According to r2SCAN+rVV10, the etch step H2O2(g) → H2O (near the surface, with no covalent bond to it) + O (on its neighbour Si and a further Si), with the surface's Si-Si parted (the first reaction of H2O2 near the Ge-Si back bond of (*Si)2(*SiH)GeH) on Si0.5Ge0.5(100) (2×1) reconstruction with one H on each atom of the dimers (near the site: one Si atom starts bonded to Si at 2.35, Ge at 2.38, Ge at 2.40, Ge at 2.41 Å, 1.22 nm² cell) (remark: one random arrangement of the alloy) has a r‡(O-O), bond cleaved in the reaction of 1.70 Å and a lower limit of the imaginary vibrational frequency at the transition state of 385 cm^-1.